Computed values

Compound & Space group & System & expt. & Theory & Remark & Calculated bandgap [eV] \\
\hline
zinc-blende CdTe(110) surface & F-43m & thickness t = 6.9 Å & bulk CdTe (F-43m): band gap 1.5 eV (bulk) & HSE06@PBE & - & 2.24 \\
Ba3Cl4F4Sr & I4mm & - & - & HSE06@PBE & - & 6.92 \\
CoFe & P-6m2 & - & CoFe (phase not stated): band gap 0 eV (metallic, no gap) & GGA-PBEsol & - & 0.00 \\
Hf2N5Ti2Zr(110) surface & I4/mmm & thickness t = 8.8 Å & - & PW91 & - & 0.00 \\
Hg2MgSTe2(11-20) surface & P3m1 & thickness t = 6.7 Å & - & PBEsol+D3(BJ) & - & 1.11 \\
cubic GaN & - & - & band gap 3.27 eV (zinc-blende, approximate value) & GGA-PBEsol & - & 1.70 \\
Ni3Si & Pm-3m & (111) surface, 4.0 Å film & bulk Ni3Si (Pm-3m): band gap 0 eV (metallic, no gap) & RPBE & - & 0.00 \\
HgS3Sb & P-1 & ultrathin sheet, thickness 1 layer & - & DFT-LDA & - & 1.13 \\
O4PaY(110) surface & I4_1/amd & thickness t = 7.5 Å & - & GGA-PBEsol & - & 3.00 \\
cristobalite-type GeO2 & P4_12_12 & - & GeO2 (amorphous): optical gap 5.6 eV (absorption edge, fused glass) & GGA-PBE & - & 3.12 \\
MnO3Ti & R3c & - & - & GGA-PBE & not the ground state & 0.73 \\
GeSiTi & P2/c & - & - & GGA-PBEsol & - & 0.00 \\
AlCoO3 & R-3 & - & - & GGA-PBE & - & 1.35 \\
2H-S2Ta & - & ultrathin sheet, 2-layer-thick film & - & MS2 & - & 0.00 \\
NbO5Ta(100) surface & Pmn2_1 & thickness t = 9.6 Å & - & GGA-PBEsol & - & 1.93 \\
S2Se2TaTi & C2/m & - & - & DFT-LDA & - & 0.00 \\